Within LAK on r2SCAN geometries, an In atom (bonded to 6 O; 3.72 Å from the defect) at an O vacancy holding two H (charge 0; as two H on metals; the missing O was bonded to 1 In, 1 Ga and 2 Zn; nearest metals In at 2.1 Å, Zn at 2.1 Å, Zn at 2.1 Å, Ga at 2.5 Å and Zn at 3.4 Å) in a-In–Ga–Zn–O with cation ratio In:Ga:Zn = 1:1:2 (remark: such values missed their lab check, which had only other elements; a learned potential made the glass) is found to have a quadrupole coupling C_Q of ¹¹⁵In of 151 MHz.
An In atom (bonded to 5 O; 3.58 Å from the defect) at interstitial H (charge -1; as a hydroxyl; nearest metals Ga at 2.3 Å, Ga at 2.4 Å, In at 2.6 Å, In at 2.8 Å and Ga at 3.0 Å) in amorphous InGaO_x (In/Ga = 2/1) was studied in HSE06 on r2SCAN geometries (remark: such values missed their lab check, which had only other elements; a learned potential made the glass; it may ionize in a larger cell; metals trap two of the electrons, and in HSE06 such forms are almost never as stable as charge +1; includes a lasting rearrangement of the glass), where its quadrupole coupling C_Q of ¹¹⁵In equals 305 MHz.
An In atom (bonded to 5 O; 2.80 Å from the defect) at an O vacancy (charge +2; the missing O was bonded to 3 In and 1 Ga; nearest metals In at 2.0 Å, In at 2.2 Å, Ga at 2.4 Å, In at 2.8 Å and Zn at 3.6 Å) in underdense amorphous InGaZnO4 of density 4.75 g/cm³ was studied in r2SCAN (remark: such values missed their lab check, which had only other elements; a learned potential made the glass; includes a lasting rearrangement of the glass), where its quadrupole coupling C_Q of ¹¹⁵In equals 156 MHz and its field-gradient asymmetry η equals 0.41.
Within LAK on r2SCAN geometries, an In atom (bonded to 6 O; 2.80 Å from the defect) at interstitial H (charge -1; as a hydroxyl; nearest metals In at 2.6 Å, In at 2.7 Å, In at 2.7 Å, In at 2.8 Å and In at 2.9 Å) in a-In–Ga–Zn–O with cation ratio In:Ga:Zn = 2:3:1 (remark: such values missed their lab check, which had only other elements; a learned potential made the glass; it may ionize in a larger cell; metals trap two of the electrons, and in HSE06 such forms are almost never as stable as charge +1; includes a lasting rearrangement of the glass) is found to have a quadrupole coupling C_Q of ¹¹⁵In of 136 MHz.
Within r2SCAN, an In atom (bonded to 5 O; 3.44 Å from the defect) at interstitial H (charge +1; as a hydroxyl; nearest metals In at 2.4 Å, Zn at 2.6 Å, In at 2.6 Å, In at 2.9 Å and Ga at 3.0 Å) in a-In–Ga–Zn–O with cation ratio In:Ga:Zn = 3:1:1 (remark: such values missed their lab check, which had only other elements; a learned potential made the glass) is found to have a quadrupole coupling C_Q of ¹¹⁵In of -305 MHz and a field-gradient asymmetry η of 0.49.
An In atom (bonded to 5 O at 2.00 to 2.25 Å) in amorphous InGaO_x (In/Ga = 3/1) (pristine, quenched model 5) was studied in r2SCAN with semicore states (remark: such values missed their lab check, which had only other elements; a learned potential made the glass), where its quadrupole coupling C_Q of ¹¹⁵In equals 353 MHz.
Within r2SCAN with semicore states, an In atom (bonded to 5 O at 2.07 to 2.27 Å) in a-In–Ga–Zn–O with cation ratio In:Ga:Zn = 10:1:1 (pristine, quenched model 5) (remark: such values missed their lab check, which had only other elements; a learned potential made the glass) is found to have a quadrupole coupling C_Q of ¹¹⁵In of 224 MHz.
Within r2SCAN, an In atom (bonded to 4 O; 2.99 Å from the defect) at interstitial H (charge -1; as H on metal; nearest metals Zn at 1.6 Å, Ga at 2.9 Å, In at 3.0 Å, Zn at 3.0 Å and In at 3.5 Å) in a-In–Ga–Zn–O with cation ratio In:Ga:Zn = 2:1:2 (remark: such values missed their lab check, which had only other elements; a learned potential made the glass; usually not the lowest form at this charge) is found to have a quadrupole coupling C_Q of ¹¹⁵In of -310 MHz and a field-gradient asymmetry η of 0.20.
An In atom (bonded to 5 O; 3.81 Å from the defect) at an O vacancy (charge 0; the missing O was bonded to 3 In and 1 Zn; nearest metals In at 1.7 Å, In at 2.2 Å, Zn at 2.3 Å, In at 2.7 Å and Zn at 3.4 Å) in amorphous InZnO_x (In/Zn = 2/1) was studied in HSE06 on r2SCAN geometries (remark: such values missed their lab check, which had only other elements; a learned potential made the glass; it may ionize in a larger cell), where its quadrupole coupling C_Q of ¹¹⁵In equals -145 MHz.
Within LAK on r2SCAN geometries, an In atom (bonded to 5 O at 2.06 to 2.27 Å) in amorphous In-Ga-Zn oxide (In:Ga:Zn = 3:2:1) (defect-free, quenched sample 3) (remark: such values missed their lab check, which had only other elements; a learned potential made the glass) is found to have a quadrupole coupling C_Q of ¹¹⁵In of -259 MHz.
An In atom (with a share of the trapped electrons; neighbours O at 2.07, 2.15, 2.26, 2.33 and 2.37 Å; nearest metal In at 2.89 Å; 4.11 Å from the defect) at interstitial H (charge -1; as a hydroxyl; nearest metals In at 2.5 Å, In at 2.5 Å, In at 2.6 Å, In at 2.9 Å and In at 2.9 Å) in amorphous In-Zn oxide (In:Zn = 5:1) was studied in LAK on r2SCAN geometries (remark: such values missed their lab check, which had only other elements; a learned potential made the glass; the structure isn't a minimum in HSE06; it may ionize in a larger cell; metals trap two of the electrons, and in HSE06 such forms are almost never as stable as charge +1; includes a lasting rearrangement of the glass), where its quadrupole coupling C_Q of ¹¹⁵In equals 222 MHz and its field-gradient asymmetry η equals 0.74.
An In atom (bonded to 5 O at 2.09 to 2.27 Å) in amorphous In-Zn oxide (In:Zn = 1:5) (defect-free, quenched sample 3) was studied in r2SCAN with semicore states (remark: such values missed their lab check, which had only other elements; a learned potential made the glass), where its quadrupole coupling C_Q of ¹¹⁵In equals -193 MHz.